- interstitial-type H defect near the interface of an orthorhombic Hf$_{0.5}$Zr$_{0.5}$O$_2$(100) layer on non-crystalline SiO$_2$, z = 1.4 Å into a-SiO$_2$ (z = 0 at interface 2), nearest bonded atoms 1 O at q = +1, 1 Hf and 1 Zr at q = -1: r2SCAN meta-GGA (remark: one site in one model; shallow levels aren't counted; its depth differs with its charge) thermodynamically stable charge state at E$_F$ = E$_{VBM}$ of orthorhombic Hf$_{0.5}$Zr$_{0.5}$O$_2$ 1 e, most stable charge state for E$_F$ at the conduction band minimum of orthorhombic Hf$_{0.5}$Zr$_{0.5}$O$_2$ -1 e